Q: What does r2SCAN ΔSCF on r2SCAN+rVV10 geometries give for a surface Si atom (bonded to 3 Si, and to O of the adsorbate; 0.4 Å below the adsorbate-free surface's top heavy atom) beside intact adsorbed acetic acid on bare Si(100), with buckled dimers (p(2×2)) (coverage 0.85 per nm²)?
A: The core-level Si 2p3/2 binding energy (from the vacuum level of the adsorbate-free surface, calibrated to one measured line) is 104.66 eV, the core-level Si 2p3/2 binding-energy shift (relative to the substrate's own line) is 0.41 eV, the initial-state part of the Si 2p3/2 shift (relative to the substrate's own line) is 0.18 eV and the final-state (screening) part of the Si 2p3/2 shift (relative to the substrate's own line) is 0.23 eV.

Task: estimate the HSE06 ΔSCF on r2SCAN+rVV10 geometries result for a surface Si atom (bonded to H and 3 O; 3.5 Å below the adsorbate-free surface's top heavy atom) beside reacted SiH3(NiPr2) (split into C6H16NSi (on O) and H (on Si)) on amorphous SiO2 with 4.1 OH per nm² (coverage 0.69 per nm²) (remark: its lab check passed, but had no case like this; one small patch, and a learned potential made the glass; the surface is metastable, as it has a lower form; other products may be lower).
Answer: core-level Si 2p3/2 binding energy (from the vacuum level of the adsorbate-free surface, calibrated to one measured line) 108.30 eV and core-level Si 2p3/2 binding-energy shift (relative to the substrate's own line) -0.62 eV